Computed values

With EAM (force field), we obtain for TiW [Cmmm, No. 65] ((010) plane strained biaxially by +1%) an energy relative to the unstrained cell of 3.738 meV/atom and a mean in-plane stress, positive in tension of 3.525 GPa.
With MACE-MPA-0 (machine-learned potential), we obtain for Ti2NbN3 [C2/m] (-3% biaxial strain in the (001) plane, other dimensions held) an energy relative to the unstrained cell of 36.20 meV/atom and a mean in-plane stress, positive in tension of -20.72 GPa.
Calculations on Ba3HfTi2O9 [Amm2, No. 38] (under uniaxial strain of +1.2% in the [001] direction) with SevenNet-l3i5+D3(BJ) (machine-learned potential) yield an energy relative to the unstrained cell of 1.073 meV/atom and a uniaxial stress, positive in tension of 2.063 GPa.
Calculations on SnSi7C8 [R3m] (+0.5% biaxial strain in the (0001) plane) with PET-OMat-S+D3(BJ) (machine-learned potential) yield an energy relative to the unstrained cell of 0.832 meV/atom and a mean in-plane stress, positive in tension of 2.480 GPa.